PBEsol run on Mo2WSe4Te2, Se-site Bi (site 2 of 4) in a sheet, 1 in 12 (remark: doubtful) finished: electron affinity = 5.09 eV
r2SCAN+D3(BJ)-ATM run on monoclinic WSnAl2O8 in No. 8, Sn-site Bi, 1 in 4 finished: substitution energy = 3.29 eV
WC run on MgZn2-type Tc2Sc(10-10) slab, 13.5 Å film finished: work function = 3.73 eV
PBEsol run on orthorhombic MoTa7 in No. 47, Ta-site vanadium (site 4 of 5), 1 in 28 finished: substitution energy = 0.27 eV
r2SCAN+D3(BJ)-ATM run on Ag3Cu4 in R-3m, Mg substituting for Ag (next to 12 Ag), 16.7% Mg finished: density of states within about 0.4 eV of the Fermi level = 0.276 states/eV per atom
HSEsol run on tetragonal beryllium diphosphide (BeP2) in No. 92, (0 0 1) facet, 12.7 Å film (remark: doubtful: it includes the strain energy of another functional's geometry) finished: surface energy = 0.88 J/m2
HSEsol run on V11Mo in Immm finished: density of states within about 0.4 eV of the Fermi level = 1.182 states/eV per atom
r2SCAN+rVV10 run on Ge3BiGaTe6 in Cm, neutral Ge vacancy (site 1 of 3), 33-atom cell finished: density of states within about 0.4 eV of the Fermi level = 0.393 states/eV per atom